Simulation summary

Formula  Space group  Case  Method  Remark  Result
Sc diffusion along the Rh(111)/O-terminated α-quartz SiO2(0001) coincidence interface  -  matched at 13:4 surface cells, rotated by 13.9°, SiO2 strained by -1.5% and -1.5%  r²SCAN  this method missed its lab check; an idealized interface; metastable, as the host can rebuild around the defect  segregation energy relative to the most stable site in bulk Rh (negative = favourable) -3.08 eV
amorphous Si3N4 surface terminated with 4.3 NH2 and 4.3 NH per nm²  -  etch step (*N)2SiF2 + HCl(g) → (*N)SiClF2 + *NH (HCl breaking the Si-N back bond; once the site has reacted with 1 HF), at the Si that starts bonded to F at 1.59, F at 1.61, N at 1.73 and N at 1.75 Å, whose 1.73 Å bond breaks, 1.16 nm² cell  transition-state theory on RPBE//r2SCAN+rVV10  r2SCAN+rVV10 missed its lab check on barriers; a higher saddle may lie on the way; a proton is already shared or passed in the adsorbed state; its edge-sharing tetrahedra may be unusually reactive; one patch of a glass that a learned potential made; one site of one small amorphous model; the surface is metastable, as it has a lower form  log10 of the rate constant in s⁻¹ for reaction from the adsorbed state at 25 °C -18.5; log10 of the rate constant in s⁻¹ for reaction from the adsorbed state at 250 °C -5.4
4H-SiC  -  nearest-neighbor F(C)–C(Si) pair, 4H polytype, charge -1, on the C site with 4 Si at 1.88 to 1.90 Å and the Si site with 4 C at 1.89 to 1.90 Å, atom: F with 1 Si at 1.62 Å, part of the defect  PBEsol ΔSCF on r2SCAN geometries  such values missed their lab check, which had only other elements  ΔEB(F 1s) relative to F_C (q = +1) -2.05 eV
amorphous Ga-Zn oxide (Ga:Zn = 1:2)  -  O atom (bonded to 1 Ga and 3 Zn; 2.94 Å from the defect) at interstitial H (charge -1; as H on metal; nearest metals Zn at 1.6 Å, Zn at 1.7 Å, Zn at 2.9 Å, Zn at 3.1 Å and Ga at 3.2 Å)  r²SCAN  not checked against measurements; a learned potential made the glass; usually not the lowest form at this charge; without the cell's charged background, about 0.2 eV higher per unit of positive charge; with the core hole its sign may differ  initial-state O 1s binding energy relative to the average for oxygen in the defect-free film -0.10 eV; O 1s binding energy shift in the initial-state approximation, relative to the same atom without the defect -0.21 eV
gas-phase ligand exchange between TiHI3 and AlH3 to form TiH2I2 and AlH2I  -  -  ωB97X-D3(BJ)  -  ΔS_rxn at 298 K and 1 bar 26.3 J/(mol K); zero-point vibrational energy contribution to the heat of reaction 0.5 kJ/mol
bixbyite Y2O3  -  nearest-neighbor F(O)–Ca(Y) pair, charge -1, spin 1/2, on the Y site with 6 O at a mean 2.28 Å, about C1 symmetry, nucleus: O with 4 Y at 2.21 to 2.30 Å, 4.55 Å from the atom with the most spin  r2SCAN on HSE06 geometries  in a test radical the isotropic part was over 25% off the all-electron value  ¹⁷O A_iso -17.8 MHz; A_dip(¹⁷O) (A∥ = A_iso + 2A_dip) -3.91 MHz
amorphous indium-gallium oxide (1:5 In:Ga)  -  Ga atom (bonded to 5 O; to 4 O without the defect; 3.16 Å from the defect) at interstitial H (charge -1; as a hydroxyl; nearest metals Ga at 2.2 Å, Ga at 2.4 Å, In at 2.7 Å, In at 3.0 Å and Ga at 3.2 Å)  LAK on r2SCAN geometries  such values missed their lab check; a learned potential made the glass; metals trap two of the electrons, and in HSE06 such forms are almost never as stable as charge +1; includes a lasting rearrangement of the glass  ⁷¹Ga QCC (C_Q) 17.0 MHz
amorphous gallium-zinc oxide (1:1 Ga:Zn)  -  Zn atom (bonded to 4 O; to 5 O without the defect; 2.26 Å from the defect) at an O vacancy (charge 0; the missing O was bonded to 2 Ga and 1 Zn; nearest metals Ga at 1.5 Å, Ga at 1.6 Å, Zn at 2.3 Å, Zn at 3.3 Å and Ga at 3.6 Å)  LAK on r2SCAN geometries  such values missed their lab check; a learned potential made the glass  ⁶⁷Zn C_Q 22.6 MHz
hydroxylated MgO(111), with 13.1 bridging OH per nm²  -  band of the C-H stretch of CH3 bonded to N (the 3rd highest in wavenumber of 3 such; 6 modes per cell) at the reacting site after the step O-H* + Hf(NMe2)4 → O-Hf(NMe2)3* + HNMe2, 0.9 nm² cell  rev-vdW-DF2  such values missed their lab check in r2SCAN+rVV10; the product may have lower forms  intensity-weighted harmonic frequency ΣI_iω_i/ΣI_i 2783 cm⁻¹
Ir  Fm-3m  randomly placed Sb atoms on Ir sites, 12.0 per 100 lattice sites  PBEsol  -  volumetric mass density 20.6 g cm⁻³; volume change relative to the perfect crystal with the same number of lattice sites (uncertainty at least 0.5 percentage points) 4.9 %
bare molybdenum (110) substrate  -  band of the antisymmetric Mo-N stretch of N bonded to C and three Mo (the lower in wavenumber of 2 such; one mode per cell) at the reacting site after the step NMe2* → NMe* + CH3* (earlier: NMe2 is adsorbed alone), 1.1 nm² cell  PBEsol  not checked against measurements; the product may have lower forms  surface-normal component of the infrared intensity per cell 0.1 km/mol
a Si vacancy with added H near the interface of SiO2 on Si(001) (model 2)  -  2.7 Å into the Si from interface 1  r²SCAN  one site in one model; shallow levels aren't counted  charge state of lowest formation energy with EF at the silicon valence band edge 0.00 e; most stable charge state for a Fermi level at the Si conduction-band edge -1 e
the aqueous oxidation of the Ge-Ge bond of GeH(OH)2-GeH3 (a cluster model of germanium) by ClO⁻  -  3 further explicit waters, etchant at 1 mol/L, multistep oxidation  r2SCAN-D4/SMD//B3LYP-D4  this method missed its lab check; no saddle was found, so a constrained structure stands in for it; in ωB97M-V/SMD it lies below a neighboring minimum, so is no barrier from that side  relative Gibbs energy of TS1 (Ge-O formation, 25 °C, separated reactants taken as zero) 31.2 kJ/mol
bare (-111) surface of monoclinic ZrO2  -  O atom (bonded to C, and to Zr of the surface) of intact adsorbed CF3COOH, coverage 0.75 per nm²  HSE06 ΔSCF on r2SCAN+rVV10 geometries  its lab check passed, but had no case like this; at best metastable, as a reacted form is lower; a bond of the surface opens  O 1s binding energy (referenced to the vacuum level of the adsorbate-free surface, calibrated to one measured line) 536.45 eV; EB(O 1s) − EB(substrate O 1s) 1.27 eV
pristine β-Ga2O3(010)  -  surface Ga atom (bonded to 3 O, and to Cl of the adsorbate; 0.1 Å above the adsorbate-free surface's top heavy atom; Ga-O 1.77 to 1.91 Å, Ga-adsorbate Cl 2.30 Å; one of 2 alike) beside reacted ZrCl4 (split into Cl3Zr (on Ga and O) and Cl (on Ga)), coverage 0.73 per nm²  r2SCAN ΔSCF on r2SCAN+rVV10 geometries  its lab check passed, but had no case like this; the surface is metastable, as it has a lower form; other products may be lower  EB(Ga 2p3/2) − EB(substrate Ga 2p3/2) 0.12 eV; initial-state contribution to the Ga 2p3/2 core-level shift relative to the substrate peak 0.21 eV; final-state contribution to the Ga 2p3/2 core-level shift relative to the substrate peak -0.09 eV
amorphous gallium-zinc oxide (5:1 Ga:Zn)  -  O atom (neighbours Ga at 1.86 Å (which has 5 O), Ga at 1.86 Å (3 O), Zn at 1.99 Å (5 O); 3.25 Å from the defect) at an O vacancy (charge +1; the missing O was bonded to 3 Ga; nearest metals Ga at 1.9 Å, Ga at 2.1 Å, Ga at 2.9 Å, Ga at 3.0 Å and Zn at 3.5 Å)  LAK on r2SCAN geometries  a learned potential made the glass; this form is never the stable one in HSE06  integrated s spin density within the atom's PAW sphere 0.004 electrons; l = 1 projected spin population in the atom's PAW augmentation sphere 0.041 electrons